Within DFT (r2SCAN), a lattice O atom given an initial recoil energy in InGaZnO4 (layered, Ga/Zn-ordered structure, axes b < a < c, bonded to 1 Ga and 3 In, 182-atom cell at 0 K, kicked about 3° off [001], 56° from pointing at a bonded neighbour, on a line that passes 1.7 Å from the O atom 4.5 Å ahead, one trajectory after a recoil of 15.7 eV) (remark: not checked against measurements) is found to have a stored energy of the relaxed damage of 5.04 eV.